Simulation summary

TlPbSCl (space group P3m1) / r2SCAN+rVV10 / heat of formation: -0.9 eV atom⁻¹
Na₄Hf₂Ge₃O₁₂ (space group R3̄c) / r2SCAN+SOC / valence-band spin splitting: 0.00 meV / α (VB spin splitting): 0.00 eV Å / conduction band spin-splitting energy: 0.00 meV / conduction band spin splitting parameter αc: 0.00 eV Å
V₂O(PO₄)₂ (space group Pnma) / r2SCAN+U / heat of formation: -2.4 eV atom⁻¹
Sc4RuZn3 (space group P4/mmm) / DFT (r2SCAN) / interband contribution to ε2 at 0.5 eV: 18 / interband contribution to ε2 at 0.75 eV: 7.1 / interband contribution to ε2 at 1 eV: 9.0 / interband contribution to ε2 at 1.25 eV: 16 / interband contribution to ε2 at 1.5 eV: 18 / interband contribution to ε2 at 2 eV: 15
CsK3Cu2P2 (space group Pm) / r2SCAN+SOC / r2SCAN band gap with spin-orbit coupling: 1.13 eV
C₁₀H₁₅ClN₄O₂S (space group P1̄) / r2SCAN+rVV10 / elastic stiffness C24: -2.0 GPa / elastic stiffness C25: -0.8 GPa / elastic stiffness C26: 2.9 GPa / elastic stiffness C34: 3.4 GPa / elastic stiffness C35: -6.7 GPa / elastic stiffness C36: -0.5 GPa
Li₂UBr₆ (space group C2/m) / r2SCAN+U / compression modulus: 12 GPa
Zr6Bi2P (space group P-62m) / DFT (r2SCAN) / P 3p PDOS per atom integrated over occupied states: 3.6 / phosphorus 3p band centre (filled states only, Fermi level at zero): -4.49 eV
RhIrPd₂ (space group R3m) / DFT (r2SCAN) / ⟨q_Bader⟩(Rh): 0.08 e / ⟨q_Bader⟩(Ir): -0.04 e / ⟨q_Bader⟩(Pd): -0.02 e
Sr₂(HF₂)(PF₆)F₂ (space group P1̄) / hybrid DFT (HSE06) / computed minimum direct band gap: 8.94 eV / computed band gap including spin-orbit coupling: 8.94 eV
CaAu₂Bi (space group Fm3̄m) / DFT (r2SCAN) / DOS at EF with SOC: 0.59 per eV per atom
HfCuSi2 (space group P4/nmm) / DFT (r2SCAN) / elastic stiffness C11: 249 GPa / elastic stiffness C12: 106 GPa / elastic stiffness C13: 97.2 GPa / elastic stiffness C33: 197 GPa / elastic stiffness C44: 120 GPa / elastic stiffness C66: 120 GPa
ScHf₄TaGe₄ (space group P4/m) / DFT (r2SCAN) / elastic stiffness C16: -5.6 GPa
CrVO3 (space group P1) / r2SCAN+U / conduction-band effective mass: 22.00 m0
CuPt₂Te₄ (space group Cmmm) / r2SCAN+rVV10 / interband contribution to ε2 at 3 eV: 9.4 / interband contribution to ε2 at 5 eV: 11
Rb2KGaSb2 (space group Ibam) / r2SCAN+rVV10 / splitting of the top two valence bands: 0.00 eV